Calculated properties

Q: What does SOGGA give for Pt<sub>4</sub>TaY<sub>2</sub>Ge<sub>3</sub> [C222]?
A: The mean density of states in a window of roughly ±0.4 eV centred on E<sub>F</sub> is 0.585 states/eV per atom.

Q: What does DFT (PBEsol) give for a lead atom occupying an aluminum lattice site (PbAl) in AlTi<sub>4</sub>CN<sub>2</sub> [P6<sub>3</sub>/mmc] (12.5% Pb-doped)?
A: The mean density of states in a window of roughly ±0.4 eV centred on E<sub>F</sub> is 0.402 states/eV per atom.

Task: estimate the r2SCAN+SOC result for a barium atom occupying a calcium lattice site (BaCa) (12-fold site) in Mg<sub>4</sub>Ca<sub>8</sub>Sr [I4/mmm] (6.25% Ba-doped).
Answer: mean density of states in a window of roughly ±0.4 eV centred on E<sub>F</sub> 0.947 states/eV per atom

Task: estimate the r2SCAN+SOC result for CdZn<sub>15</sub>Hf<sub>8</sub>Y<sub>8</sub> [I4mm].
Answer: mean density of states in a window of roughly ±0.4 eV centred on E<sub>F</sub> 0.625 states/eV per atom

Task: estimate the DFT (PBEsol) result for a lithium atom occupying a silver lattice site (LiAg) in AgSc<sub>3</sub>Mg<sub>2</sub> [P4/mmm] (11.1% Li-doped).
Answer: mean density of states in a window of roughly ±0.4 eV centred on E<sub>F</sub> 1.094 states/eV per atom

Task: estimate the r2SCAN+SOC result for Al<sub>3</sub>Cu [R-3m].
Answer: mean density of states in a window of roughly ±0.4 eV centred on E<sub>F</sub> 0.361 states/eV per atom

Q: What does DFT (r2SCAN) give for a neutral missing yttrium atom (VY) in Zn<sub>4</sub>ZrY [F-43m] (24-site supercell)?
A: The mean density of states in a window of roughly ±0.4 eV centred on E<sub>F</sub> is 0.744 states/eV per atom.

Task: estimate the DFT (PBEsol) result for tau4-Al<sub>3</sub>FeSi<sub>2</sub> [Pbcn].
Answer: mean density of states in a window of roughly ±0.4 eV centred on E<sub>F</sub> 0.264 states/eV per atom